DFT results

PBEsol on HSE06 geometries gives a sulfur–nitrogen defect pair (S_C–N_C) in carbon in Fd-3m (charge +2, spin 1/2, about C3v symmetry, nucleus: C with 1 N at 1.49 Å and 3 C at 1.52 to 1.56 Å, 1.49 Å from the atom with the most spin, mean of 3 alike) a ¹³C isotropic hyperfine parameter a_iso of -2.24 MHz, an axial component b of the carbon-13 hyperfine tensor (A∥ = a + 2b) of 1.19 MHz and a net unpaired spin inside the atomic Voronoi polyhedron of -0.001 electrons.